[r²SCAN+rVV10] TlSrPuBr6 (space group P-31c, No. 163): magnitude of the Pu spin magnetic moment with spin-orbit coupling = 4.64 μB, net spin magnetic moment including spin–orbit interaction = 4.86 μB per formula unit
[r2SCAN] Ca2MnPt3Si4 (space group P-4m2, No. 115): modulus of the manganese nuclear quadrupole coupling e²Qq/h = 10.1 MHz, highest ν_NQR(Mn) = 3.01 MHz
[HSE06] Ra4Nb3VO12 (space group Im-3m, No. 229): computed spin-resolved band gap (one channel) = 1.56 eV
[r2SCAN] Sr3Ni2Al7 (space group R-3m): maximum ρλ over the transport axes = 16.4 ×10⁻¹⁶ Ω m²